Simulation summary

r2SCAN meta-GGA run on VRuAs (F-43m), (311) surface, ending in Ru over As finished: work function = 3.92 eV